| Formula | Symmetry | Case | Functional | Excess relaxation volume of the pair over the two separated defects combined [Å^3] | Largest shift in position of any host atom [Å] | Si Bader charge [e] | Shortest silicon-copper distance [Å] | off-center displacement of Si [Å] | O Bader charge [e] |
|---|---|---|---|---|---|---|---|---|---|
| Cu | No. 225 | Si-O pair (Si on Cu's site and interstitial O), pair at 1.67 Å in a cell of 108 lattice sites, no bridging host atoms, 4 Cu in the first shell of O | r²SCAN | 0.0 | 0.16 | 0.98 | 2.30 | 0.49 | -1.42 |